Simulation summary

Compound & Symmetry & Functional & Theoretical min. direct gap [eV] \\
\hline
Ag2HgBr2I2 & P1 & LAK & 1.704 \\